First-principles data

| formula | symmetry | system | method | remark | result |
|---|---|---|---|---|---|
| NiGeO<sub>3</sub>(0001) surface | R-3, #148 | 18.2 Å film | HSE06 | - | mean distance to the nearest neighbour 1.887 Å; distance between the film's outermost nuclei 16.82 Å; shortest distance between two atoms 1.848 Å |
| GaSc<sub>2</sub>Te(110) surface | Cmcm, #63 | 8.0 Å film | r2SCAN | - | mean distance to the nearest neighbour 2.777 Å; distance between the film's outermost nuclei 7.096 Å; shortest distance between two atoms 2.662 Å |
| In<sub>2</sub>CuLa(100) surface | Cmcm, #63 | 9.0 Å film | r2SCAN | - | mean distance to the nearest neighbour 2.824 Å; distance between the film's outermost nuclei 7.171 Å; shortest distance between two atoms 2.724 Å |
| Cu<sub>6</sub>NiCo(11-20) surface | R3m, #160 | 6.2 Å film | PBEsol | - | mean distance to the nearest neighbour 2.417 Å; distance between the film's outermost nuclei 4.906 Å; shortest distance between two atoms 2.282 Å |
| tetragonal pentavanadium trisilicide(101) surface | - | 6.3 Å film | r2SCAN | - | mean distance to the nearest neighbour 2.447 Å; distance between the film's outermost nuclei 5.099 Å; shortest distance between two atoms 2.420 Å |
| GaInAu<sub>3</sub>Sb | - | (100)-cut slab, about 8 Å thick (on the ordered crystal's own axes), with Cd for the outermost In | PBEsol | - | mean distance to the nearest neighbour 2.672 Å; height between the outermost atoms 6.189 Å; distance from a replaced site to the nearest atom of the rest of the film 2.728 Å |
| NiPd<sub>2</sub>Ge<sub>4</sub>(10-11) surface | R-3m, #166 | 9.9 Å film | r2SCAN | - | mean distance to the nearest neighbour 2.442 Å; distance between the film's outermost nuclei 8.423 Å; shortest distance between two atoms 2.322 Å |
| ScPt | - | (110) film, about 14 Å thick, with Ir for the outermost Pt | PBEsol | - | mean distance to the nearest neighbour 2.731 Å; height between the outermost atoms 11.54 Å; distance from a replaced site to the nearest atom of the rest of the film 2.601 Å |
| BaSiTe<sub>3</sub>(010) surface | P-1, #2 | 7.7 Å film | HSE06 | - | mean distance to the nearest neighbour 2.678 Å; distance between the film's outermost nuclei 6.836 Å; shortest distance between two atoms 2.418 Å |
| CuHgO2 | C2/m | (010) surface, 7.5 Å film | PBEsol | - | mean distance to the nearest neighbour 1.910 Å; distance between the film's outermost nuclei 5.649 Å; shortest distance between two atoms 1.841 Å |
| Pt<sub>6</sub>Ge<sub>3</sub>Si(010) surface | Amm2, #38 | 7.0 Å film | r2SCAN | - | mean distance to the nearest neighbour 2.445 Å; distance between the film's outermost nuclei 5.160 Å; shortest distance between two atoms 2.325 Å |
| In<sub>3</sub>Ru(100) surface | Pnma, #62 | 3.6 Å film | r2SCAN | - | mean distance to the nearest neighbour 2.624 Å; distance between the film's outermost nuclei 3.037 Å; shortest distance between two atoms 2.616 Å |
| SrCaAuAg | F-43m | (110) surface, 7.9 Å film | PBEsol | - | mean distance to the nearest neighbour 3.091 Å; distance between the film's outermost nuclei 5.515 Å; shortest distance between two atoms 2.994 Å |
| SrGeSe<sub>3</sub>(001) surface | C2/m, #12 | 18.8 Å film | r2SCAN | - | mean distance to the nearest neighbour 2.499 Å; distance between the film's outermost nuclei 17.09 Å; shortest distance between two atoms 2.288 Å |
| Ti<sub>2</sub>ZrTe<sub>6</sub> | P-31m, #162 | nanosheet, 2 layers | r2SCAN+rVV10 | - | mean distance to the nearest neighbour 2.797 Å; height between the outermost atoms 10.18 Å; mean spacing of the layers 6.721 Å |
| NbTaHf<sub>2</sub>Ge<sub>2</sub>(100) surface | Immm, #71 | 5.7 Å film | r2SCAN | - | mean distance to the nearest neighbour 2.722 Å; distance between the film's outermost nuclei 3.908 Å; shortest distance between two atoms 2.673 Å |
| AlGa<sub>4</sub>Co<sub>5</sub>(101) surface | P4/mmm, #123 | 5.6 Å film | PBEsol | - | mean distance to the nearest neighbour 2.389 Å; distance between the film's outermost nuclei 5.083 Å; shortest distance between two atoms 2.345 Å |
| Pd4NiAl5 | P4/mmm | (110) surface, 8.5 Å film | r2SCAN | - | mean distance to the nearest neighbour 2.533 Å; distance between the film's outermost nuclei 6.499 Å; shortest distance between two atoms 2.367 Å |
| Ta3Mo4 | R-3m | (0001) surface, 6.5 Å film | r2SCAN | - | mean distance to the nearest neighbour 2.673 Å; distance between the film's outermost nuclei 5.211 Å; shortest distance between two atoms 2.606 Å |
| HfCoSi | Pnma | (001) surface, 3.5 Å film | r2SCAN | - | mean distance to the nearest neighbour 2.377 Å; distance between the film's outermost nuclei 2.210 Å; shortest distance between two atoms 2.230 Å |
| Al<sub>2</sub>Pd<sub>8</sub>Hf(001) surface | Immm, #71 | 18.2 Å film | r2SCAN | - | mean distance to the nearest neighbour 2.581 Å; distance between the film's outermost nuclei 16.31 Å; shortest distance between two atoms 2.486 Å |
| CuAgSr | - | (11-20)-cut slab, about 11 Å thick, with Au for the outermost Ag | PBEsol | - | mean distance to the nearest neighbour 2.752 Å; height between the outermost atoms 8.827 Å; distance from a replaced site to the nearest atom of the rest of the film 2.533 Å |
| NiTaTi<sub>2</sub>(110) surface | P4/mmm, #123 | 4.2 Å film | r2SCAN | - | mean distance to the nearest neighbour 2.450 Å; distance between the film's outermost nuclei 2.075 Å; shortest distance between two atoms 2.379 Å |
| Sc2TiRu3Si3 | Amm2 | (010) surface, 11.6 Å film | r2SCAN | - | mean distance to the nearest neighbour 2.501 Å; distance between the film's outermost nuclei 10.47 Å; shortest distance between two atoms 2.341 Å |
| W<sub>5</sub>V<sub>4</sub>(010) surface | C2/m, #12 | 8.6 Å film | r2SCAN | - | mean distance to the nearest neighbour 2.596 Å; distance between the film's outermost nuclei 6.426 Å; shortest distance between two atoms 2.578 Å |
| CaSr<sub>3</sub>S<sub>4</sub>(110) surface | P4/mmm, #123 | 11.8 Å film | HSE06 | - | mean distance to the nearest neighbour 2.907 Å; distance between the film's outermost nuclei 9.051 Å; shortest distance between two atoms 2.792 Å |
| Mn<sub>3</sub>TaTi<sub>2</sub>(110) surface | P4/mmm, #123 | 8.4 Å film | r2SCAN | doubtful | mean distance to the nearest neighbour 2.587 Å; distance between the film's outermost nuclei 6.818 Å; shortest distance between two atoms 2.576 Å |
| tungsten dinitride(11-20) surface | P6<sub>4</sub>22, #181 | 6.8 Å film | r2SCAN | - | mean distance to the nearest neighbour 1.772 Å; distance between the film's outermost nuclei 6.271 Å; shortest distance between two atoms 1.726 Å |
| GaNiLa<sub>2</sub>Si<sub>2</sub>(010) surface | Imm2, #44 | 6.3 Å film | PBEsol | - | mean distance to the nearest neighbour 2.536 Å; distance between the film's outermost nuclei 4.294 Å; shortest distance between two atoms 2.239 Å |
| InScN2 | Pmc21 | (010) surface, 12.2 Å film | r2SCAN | - | mean distance to the nearest neighbour 2.085 Å; distance between the film's outermost nuclei 10.07 Å; shortest distance between two atoms 2.036 Å |
| Zn<sub>5</sub>NbHf<sub>4</sub>(101) surface | P4/mmm, #123 | 9.8 Å film | r2SCAN | - | mean distance to the nearest neighbour 2.781 Å; distance between the film's outermost nuclei 9.480 Å; shortest distance between two atoms 2.729 Å |
| VCr5 | Cmmm | (100) surface, 12.0 Å film | r2SCAN | - | mean distance to the nearest neighbour 2.420 Å; distance between the film's outermost nuclei 10.07 Å; shortest distance between two atoms 2.389 Å |